Simulation summary

According to HISS, Nb6NiCu (I4/mmm) has a computed energy gap of 0.00 eV.

At the HSE level, the point defect Li$_\text{Zn}$ (site 3 of 3) in MgZn$_{3}$S$_{3}$Te (Pm) (Li doping level: 8.33%) shows a computed largest eigenvalue gap in the neighborhood of the Fermi level of 1.811 eV and a computed occupied-unoccupied gap of 0.000 eV.

At the HSE level, the point defect Bi$_\text{Te}$ (site 2 of 2) in Ge$_{6}$SSe$_{3}$Te$_{2}$ (P1) (1-in-8 replacement) (remark: doubtful: the cells may differ in a second way, such as a distortion that only some of them made, so their differences needn't come from the stated change) shows a computed largest eigenvalue gap in the neighborhood of the Fermi level of 0.318 eV.

At the HSE level, the point defect V$_\text{Al}^{×}$ in Ag$_{4}$Al$_{3}$ (R3) (28-atom supercell, Ag-rich conditions) (remark: doubtful: it includes the strain energy of another functional's geometry) shows a formation enthalpy of 0.21 eV.

At the HSE level, a 2D sheet of CrPS$_{3}$Te (C2/m) (2L) shows a computed energy gap of 1.59 eV.

At the GGA-PBEsol level, the point defect V$_\text{Co}^{×}$ in Rh$_{4}$Co (I4/m) (30-atom simulation cell) shows an average nearest-neighbor outward relaxation at the defect site of -0.014 Å and a largest host-atom relaxation distance of 0.032 Å.

According to AM05, Ru substituting for Rh in Rh2Cu2Zn3 (R-3m) (25% Ru) has a density of states N(E) averaged over approximately E$_{F}$ ± 0.4 eV of 0.622 states/eV per atom.

According to r²SCAN, the (100) face of Ti$_{3}$Ge$_{2}$ (P4/mbm) (13.5-Å-thick slab) has a density of states N(E) averaged over approximately E$_{F}$ ± 0.2 eV of 0.948 states/eV per atom.

According to r²SCAN, Bi substituting for Sb in PdSbF6 (Fm-3m) (1 in 4) has a density of states N(E) averaged over approximately E$_{F}$ ± 0.4 eV of 0.399 states/eV per atom.

According to SevenNet-l3i5 (machine-learned potential), Fe substituting for Ni in L12 PtNi3 (Pm-3m) (1 in 24) has an energy of substitution of -0.20 eV.

According to GGA-PBEsol, Ru$_{2}$PtCuAl$_{2}$ (P4/mmm) (remark: without LO-TO splitting) has a highest optical phonon frequency at Γ of 343 1/cm.

At the r2SCAN+rVV10 level, the point defect Ir$_\text{In}$ in rhombohedral In$_{2}$O$_{3}$ (1-in-12 replacement) shows a cell spin magnetic moment of 0.062 μ_B and a max. atomic spin moment m$_{s}$ of 0.037 μ_B.